HSE06 on r2SCAN geometries gives Sr-doped InGaZnO4 (R3m, 25% of Zn sites substituted, 3.1×10²¹ cm⁻³) (crystal with Ga and Zn in separate layers, periodic array of neutral dopants, at the undoped r2SCAN lattice, no spin-orbit coupling) (remark: not checked against measurements) a free-carrier-to-dopant ratio n_free/N_dop (carriers in host bands) of 0.00 and a calculated forbidden energy gap of the dopant-free host of 2.996 eV.

r2SCAN molecular dynamics gives the recoil ejection of SiHF from the surface of Si0.5Ge0.5(100)-(2×1), with one H on each dimer atom, then modified (added HF: 0.8 per nm²) (kick along the outward normal to the group SiHF as a whole, which has 2 Si-Si bonds to the surface and whose Si lies 1.47 Å below the highest atom, 1.22 nm² cell at 0 K, one trajectory after a recoil of 7.019 eV) a kinetic energy of SiHF along the surface normal at t = 151.3 fs of 0.43 eV.

ωB97M-V//ωB97X-D3(BJ) gives gaseous TeCl(NH2) (name: amidochlorotellurium) a Te 5p component of the MO emptied upon vertical ionization of 84 %, a Cl 3p component of the MO emptied upon vertical ionization of 13 % and a root-mean-square (RMS) radius of the orbital from which the electron is removed in vertical ionization of 1.7 Å.

HSE06 hybrid DFT gives interstitial O2 in a-InGaZnO with In:Ga:Zn = 1:3:2 (at a site beside a void where it rests at charge 0 as a triplet O2 molecule, with O bonded to no metal, and O bonded to no metal) (remark: a learned potential made the glass; not checked against measurements, and a related check on crystals missed; one site in one model) an effective correlation energy U of -0.19 eV.

LAK on r2SCAN geometries predicts that an O atom (bonded to 4 In; 3.05 Å from the defect) at an O vacancy holding one H (charge -1; as H on metal; the missing O was bonded to 2 In, 1 Ga and 1 Zn; nearest metals Zn at 1.9 Å, Ga at 2.0 Å, In at 2.1 Å, In at 2.4 Å and Ga at 3.4 Å) in a-InGaZnO (In:Ga:Zn = 3:1:2) (remark: such values missed their lab check; a learned potential made the glass; it may ionize in a larger cell; metals trap two of the electrons, and in HSE06 such forms are almost never as stable as charge +1; the sign means little, as η is near 1) has a ¹⁷O quadrupole coupling C_Q (eQV_zz/h) of 1.97 MHz.

ωB97M-V//ωB97X-D3(BJ) predicts that the gas-phase dissociation ZrF4(NCMe)⁻ → ZrF4⁻ + MeCN (NCMe: acetonitrile) (remark: not checked against measurements) has a dissociation energy D_0 of 0.85 eV.

PBEsol (partly with r2SCAN force constants) + T-matrix and Boltzmann transport gives bismuth at the arsenic position (Bi_As) in GaAs (neutral, 1e20 defects/cm³) (remark: the same calculation in r2SCAN missed its lab check) an average defect scattering rate of 0.5 THz phonons from the force-constant difference alone of 0.0064 ns⁻¹, an average defect scattering rate of 1 THz phonons from the force-constant difference alone of 0.15 ns⁻¹, an average defect scattering rate of 1.5 THz phonons from the force-constant difference alone of 2.9 ns⁻¹, an average defect scattering rate of 2 THz phonons from the force-constant difference alone of 43 ns⁻¹, an average defect scattering rate of 3 THz phonons from the force-constant difference alone of 27 ns⁻¹ and an average defect scattering rate of 4 THz phonons from the force-constant difference alone of 0.76 ns⁻¹.

B2GP-PLYP-D3(BJ)//ωB97X-D3(BJ) predicts that the gas-phase dissociation SnCl2(NMe2)2 → SnCl2(NMe2) + NMe2 (remark: not checked against measurements) has a bond cleavage energy at 0 K of 2.17 eV.

r2SCAN meta-GGA gives an O atom (bonded to 1 In, 1 Ga and 2 Zn; 2.84 Å from the defect) at an O vacancy holding one H (charge +1; as H on metal; the missing O was bonded to 1 In, 1 Ga and 2 Zn; nearest metals Zn at 1.9 Å, In at 2.0 Å, Ga at 2.9 Å, Zn at 3.5 Å and Zn at 3.6 Å) in amorphous In-Ga-Zn oxide (In:Ga:Zn = 5:1:6) (remark: not checked against measurements; a learned potential made the glass; includes a lasting rearrangement of the glass; without the cell's charged background, about 0.2 eV higher per unit of positive charge; with the core hole its sign may differ) an initial-state O 1s core-level binding energy shift relative to the O average in the defect-free film of 0.81 eV and an initial-state oxygen 1s core-electron binding energy minus that of the same atom without the defect of 0.66 eV.

HSE06 hybrid DFT predicts that silicon dangling bond with two N neighbors and one O neighbor, near the interface between Si(001) and Si2N2O (3.4 Å into the amorphous Si2N2O from interface 2, total charge +1, reaction: Si-H + H on an anion → bare Si + H2) (remark: one path at one site in one model; the bonds that change differ from those named; not checked against measurements) has an energy of the activated complex (ref. neutral DB alone, H2(g) and one hole at the Si VB edge) of -0.27 eV and an energy of the final configuration relative to an isolated uncharged dangling bond, H2 in vacuum and a hole at the valence-band maximum of silicon of -1.01 eV.

r2SCAN meta-GGA gives titanium-doped Hf0.5Zr0.5O2 in the polar Pca2_1 phase, Ti on 6.25% of cation sites (clamped to the polar phase's (001) plane at -2% biaxial strain, in its own lowest orientation, one quasi-random Hf15Zr15Ti2O64 cell) (remark: not checked against measurements) a total energy difference with respect to the Pca2_1 ferroelectric film of -16.6 meV per formula unit.

detailed balance with unit sticking on r2SCAN+rVV10//rev-vdW-DF2 predicts that HiPr-amd adsorbed on Si-terminated NiSi2(111) (HiPr-amd: N,N'-diisopropylacetamidine) (remark: the same calculation in rev-vdW-DF2 missed its lab check on binding energies) has a lg(k_des/s⁻¹) at T = 200 °C of 3.3, a lg(k_des/s⁻¹) at T = 300 °C of 6.1 and a lg(k_des/s⁻¹) at T = 400 °C of 8.0.